First-principles data

chalcopyrite CuAlS2, (110) surface, 7.5 Å film
functional: DFT (PBE)
conduction band minimum below the vacuum level: 3.73 eV

ordered Hf0.5Zr0.5GeO4 (space group Cm, #8)
functional: MACE-MPA-0 (machine-learned potential)
average volume per atom: 13.3 Å3/atom